{"formula": "tetragonal SrSnBi₂", "sg": "I4/mmm, #139", "case": "under uniaxial strain of -1.6% in the [110] direction", "xc": "BLYP", "remark": "doubtful: it relaxed to a cell whose proportions differ from the given one's by over 8%", "calculated band gap [eV]": 0.0}
{"formula": "cubic BaTiO3", "sg": "Pm-3m", "case": "started as Pmmm", "measured": "band gap 3.41 eV (thermal gap from high-temperature equilibrium conductivity (above 600 C), conductivity minimum vs PO2)", "xc": "PBE0", "calculated band gap [eV]": 3.8}
{"formula": "rhombohedral LiNbO₃", "sg": "R3m, #160", "measured": "LiNbO3 (R3c): optical gap 3.78 eV", "xc": "HSE", "calculated band gap [eV]": 4.1}
{"formula": "Fe₂PCl", "case": "nanosheet, uniaxial strain of +0.5% parallel to the shortest primitive vector", "xc": "GGA-PBE", "calculated band gap [eV]": 0.0}
{"formula": "orthorhombic Tl₃NbS₂Se₂", "sg": "Fmm2, #42", "case": "-3.6% (001) biaxial strain", "xc": "HSE06@PBE", "calculated band gap [eV]": 2.0}
{"formula": "AlSb", "sg": "F-43m", "measured": "band gap 1.6 eV (zincblende, 0 K)", "xc": "LDA", "calculated band gap [eV]": 1.1}
{"formula": "tetragonal Ta₂WMo₂", "sg": "I4mm, #107", "case": "+1.5% (001) biaxial strain", "xc": "GGA-PBEsol", "calculated band gap [eV]": 0.0}
{"formula": "IrPtCu9Al", "sg": "Imm2", "case": "-1.5% biaxial strain in the (001) plane", "xc": "LDA", "calculated band gap [eV]": 0.0}